Crystal & Symmetry & Case & Functional & Remark & Result \\
\hline
TiSi$_{2}$ & Cmcm & V_Si–O complex, lowest in energy of the symmetry-distinct Si sites, O coordination: 1 Si + 2 Ti, incl. vacancy formation relative to elemental Si, H$_{2}$O reacting to give trapped O and free H$_{2}$ & r2SCAN+rVV10 on rescaled r2SCAN geometries & not checked against measurements & energy of solution ΔE$_{sol}$ (ZPE not included) 1.32 eV; E$_{sol}$ incl. r2SCAN ZPE 1.09 eV \\
gaseous TiH(OtBu)3 & - & - & PBE0-D3(BJ) & - & molecular dipole moment 3.20 D; E(HOMO) -7.60 eV; theoretical energy difference between the LUMO and the HOMO 7.04 eV; E$_{ZPE}$ 1008.2 kJ mol⁻¹; S⦵(298 K) 643 J/(mol K); wavenumber of the strongest IR-active mode in the harmonic approximation 1059 cm-1 \\
decomposition of surface-bound BCl$_{2}$ to surface-bound BCl and chlorine adatom on Ni(111) & - & - & RPBE//rev-vdW-DF2 & not checked against measurements & reaction energy at infinite separation of the adsorbed species -0.94 eV \\
gas-phase reaction ZrCl3 → ZrCl2 + Cl & - & - & ωB97M(2)//PBE0-D3(BJ) & not checked against measurements; a ground state's spin is unsure & ΔH_298K of reaction 511.5 kJ mol⁻¹ \\
InGaZnO4 (R3m) with Ca on 25% of the Zn sites (3.1×10²¹ cm⁻³) & - & crystal with Ga and Zn in separate layers, periodic array of neutral dopants, at the undoped r2SCAN lattice, no spin-orbit coupling & HSE06 on r2SCAN geometries & not checked against measurements & shift of the valence band maximum on doping, referenced to the host atomic cores -0.233 eV; fraction of spectral weight preserved at the valence band edge 69 %; atom-projected weight of Ca at the valence band edge E$_{V}$ 1.3 %; CBM energy of the doped crystal relative to the pristine CBM, after alignment at the host cores 0.147 eV; conduction-band-edge spectral weight after doping 94 %; Ca contribution to the conduction band minimum 0.8 % \\
gaseous SiH2Ph⁺ & - & cation of: dihydrido(phenyl)silicon & ωB97M-V//ωB97X-D3(BJ) & - & multiplicity of the most stable spin state 1 \\
gaseous TiH2F2 & - & name: difluorodihydridotitanium & ωB97M-V without VV10//ωB97X-D3(BJ) & not checked against measurements & static electronic polarizability (α$_{xx}$ + α$_{yy}$ + α$_{zz}$)/3 5.83 Å^3 \\
an isolated pair of neutral N and V atoms & - & lowest electronic state found & scalar-relativistic r2SCAN & - & HOMO energy at 0.35 Å -2.44 eV; HOMO energy at 0.4 Å -1.37 eV; HOMO energy at 0.45 Å -2.86 eV; HOMO energy at 0.5 Å -2.87 eV; HOMO energy at 0.6 Å -2.88 eV; HOMO energy at 0.7 Å -2.94 eV \\
distorted cubic TaN(100) without adsorbates & - & S atom (in SH; bonded to H, and to 2 Ta of the surface) of reacted H2S (split into SH (on Ta) and H (on Ta)), coverage 0.65 × 10¹⁴ cm⁻² & RPBE ΔSCF on r2SCAN+rVV10 geometries & not checked against measurements; the thin slab distorts; the surface is metastable, as it has a lower form; the slab is probably too thin, so it may be 0.4 eV off; other products may be lower & sulfur 2p3/2 core-electron binding energy shift (ΔCEBE) from S bonded to 2 H in gaseous H$_{2}$S, after addition of the work function of the surface without adsorbate -4.38 eV \\
amorphous InGaZnO$_{4}$ with 6.9 OH groups/nm² & - & surface Ga atom (bonded to 4 O; 1.7 Å below the adsorbate-free surface's top heavy atom; one of 2 alike) beside the adsorbed product of the step O-H* + O-Mg(C5H5)* → (O)2Mg* + CpH (earlier: MgCp2 binds at O-H and loses Cp as CpH), coverage 0.86 × 10¹⁴ cm⁻² & r2SCAN ΔSCF on r2SCAN+rVV10 geometries & its lab check passed, but had no case like this; one small patch, and a learned potential made the glass; the surface is metastable, as it has a lower form; the product may have lower forms & Ga 2p3/2 binding energy shift relative to the substrate peak -0.13 eV; Ga 2p3/2 XPS shift due to initial-state effects, measured from the substrate's own peak -0.40 eV; core-hole screening contribution to the Ga 2p3/2 BE shift relative to the substrate signal 0.27 eV \\
amorphous In-Ga-Zn oxide (In:Ga:Zn = 5:1:6) & - & Zn atom (bonded to 4 O at 1.91 to 2.10 Å) (the lower in coupling of 2 such), defect-free, quenched sample 3 & LAK on r2SCAN geometries & such values missed their lab check; a learned potential made the glass & ⁶⁷Zn quadrupole coupling C_Q (eQV_zz/h) -21.7 MHz \\
the aqueous equilibrium [Pd(H2O)4]²⁺ + C2H3O2⁻ ⇌ [Pd(C2H3O2)(H2O)3]⁺ + H2O & - & ligand, in any protonation state: acetate & LC-ωPBE-D3(BJ)/SMD//B3LYP-D4 with no outer waters & the same calculation in ωB97M-V/SMD missed its lab check; the method's mean absolute error on like measurements is 8.8 log units & decadic logarithm of the complexation constant at 25 °C 14.8 \\
formation of [Sb(NH$_{3}$)(OH)$_{3}$] from [Sb(OH)$_{3}$] and NH$_{3}$ in aqueous solution & - & - & ωB97M-V/C-PCM//B3LYP-D4 with no outer waters & not checked against measurements, and ωB97M-V/SMD's mean absolute error on binding constants is 8.1 log units & base-10 logarithm of the equilibrium constant at 25 °C -0.8 \\
amorphous In-Ga-Zn oxide (In:Ga:Zn = 2:1:1) & - & O atom (bonded to 3 In and 1 Zn; 3.48 Å from the defect) at an O vacancy holding one H (charge -1; as H on metal; the missing O was bonded to 2 In and 1 Ga; nearest metals Ga at 1.5 Å, In at 1.7 Å, In at 2.3 Å, Ga at 3.8 Å and In at 3.9 Å) & r2SCAN meta-GGA & such values missed their lab check; a learned potential made the glass; metals trap two of the electrons, and in HSE06 such forms are almost never as stable as charge +1 & ¹⁷O QCC (C_Q) -2.05 MHz; EFG asymmetry parameter η 0.74 \\
clean Ru(0001) & - & reaction [C5H7N2]* + Ru(tmm)(CO)3 → [C5H7N2]Ru(tmm)(CO)2* + CO (Ru(tmm)(CO)3 = tricarbonyl(trimethylenemethane)ruthenium) at a full inhibitor layer of 1,3-dimethylimidazol-2-ylidene (bound by IMe → C5H7N2* + ½ H2; 3.8 per nm²), 1.57 nm² slab cell, gas phase at 10 Pa & transition-state theory on optB88-vdW//r2SCAN+rVV10 & not checked against measurements; from a constrained structure, not a true saddle; the final products' energy is unknown; with estimated vibrations & lg(r$_{net}$ / s⁻¹) per site, competing pathways excluded, T = 150 °C -46.8; lg(r$_{net}$ / s⁻¹) per site, competing pathways excluded, T = 250 °C -38.1; lg(r$_{net}$ / s⁻¹) per site, competing pathways excluded, T = 350 °C -32.2 \\
gas-phase dissociation TiCl(OMe)3⁺ → Ti(OMe)3 + Cl⁺ & - & - & ωB97M-V//ωB97X-D3(BJ) & not checked against measurements & fragmentation energy at 0 K 7.77 eV \\
the gas-phase reaction [Hf(NEtMe)4]2 → 2 Hf(NEtMe)4 & - & - & PBE0-D3(BJ) & not checked against measurements & ΔH_298K of dissociation 47.6 kJ mol⁻¹; reaction entropy change at 298 K, 1 bar 294 J/(mol K) \\
H_i in an m-HfO$_{2}$(010) stack between TiN(001) electrodes with 3.7 O/nm² in excess & - & depth in electrode 2.7 Å (from interface 1), sheet density 9.4×10¹³ cm⁻² & GGA-PBEsol & one site in one model; only its sign was checked against measurements & shift of the metal/oxide barrier for electrons (positive toward higher effective work function) -0.02 eV \\
Rh(PF3)2⁻ + Cl dissociation channel of electron attachment to an isolated RhCl(PF3)2 molecule & - & - & r2SCAN-D4//ωB97X-D3(BJ) & not checked against measurements & 0 K thermochemical threshold energy 1.30 eV \\
second transition state in the aqueous cleavage of the Si-N bond of Si(NH2)(OH)2-NH2 (a cluster model of silicon nitride) by acid hydrolysis with H3O⁺ & - & 3 further explicit waters, etchant at 1 mol/L, associative path; at this point: H transfer & B3LYP-D4/C-PCM & - & distance between the central Si and the leaving N 1.970 Å; magnitude of the imaginary vibrational frequency 518 cm-1 \\
gas-to-solid reaction forming one RuAl$_{6}$(s) from Ru(CO)$_{5}$(g) and 6 Al(CH$_{3}$)$_{3}$(g), with 5 CO(g) and 18 CH$_{3}$(g) as by-products & - & - & r2SCAN+rVV10//rev-vdW-DF2 & this method missed its lab check, putting depositions too far uphill & ΔE$_{el}$ for the reaction 30.40 eV; free energy change of the reaction at 200 °C, 1 bar of each gas 18.56 eV; free energy change of the reaction at 300 °C, 1 bar of each gas 16.46 eV; free energy change of the reaction at 400 °C, 1 bar of each gas 14.39 eV \\
ZnTe & F-43m & interstitial Na & r2SCAN+rVV10 with HSE06 band edges + a hydrogenic model with r2SCAN's band mass & a lower state may be missing; spin-orbit coupling matters here, and is left out & trap level E$_{t}$ − E$_{v}$ (+1/0) 2.31 eV; trap depth E$_{c}$ − E$_{t}$ (+1/0) 0.02 eV \\
YAG (Y$_{3}$Al$_{5}$O$_{12}$) & - & Zn$_\text{Y}$ defect & r2SCAN meta-GGA & - & unpaired-electron count n$_{unp}$ at a net charge of 0 1; unpaired-electron count n$_{unp}$ at a net charge of -1 0.0 \\
Cl-doped β-Ga$_{2}$O$_{3}$ (C2/m, 1.67% of O sites substituted, 9.5×10²⁰ cm⁻³) & - & periodic array of neutral dopants, site beside 3 Ga (1 of them tetrahedral), at the undoped r2SCAN lattice, no spin-orbit coupling & HSE06 on r2SCAN geometries & not checked against measurements & shift of the valence band maximum on doping, referenced to the host atomic cores -0.001 eV; fraction of spectral weight preserved at the valence band edge 96 %; atom-projected weight of Cl at the valence band edge E$_{V}$ 1.9 %; CBM energy of the doped crystal relative to the pristine CBM, after alignment at the host cores -0.101 eV; conduction-band-edge spectral weight after doping 99 %; Cl contribution to the conduction band minimum 0.8 % \\